compound, space group, functional, remark, mixing energy relative to TiN and InN in the Fm3̄m structure [meV atom⁻¹]
TiIn3N4, Pm-3m, DFT-LDA, doubtful: the cell and its end members may not have kept one structure, 252.3